Simulation summary

hybrid DFT (HSE06) predicts that Br substituting for N (site 1 of 2) in wurtzite-derived zinc silicon nitride (12.5% Br doping) (remark: doubtful: the cells may differ in a second way, such as a distortion that only some of them made, so their differences needn't come from the stated change) has a mean distance between the dopant and its 2 nearest neighbours of 2.364 angstrom. DFT (PBEsol) predicts that As substituting for S (site 3 of 4) in NbRbS₃ [#8] (sublattice concentration 1/18) (remark: doubtful: the result may have an error that comes from the set-up or the analysis) has a mean distance between the dopant and its 2 nearest neighbours of 2.668 angstrom.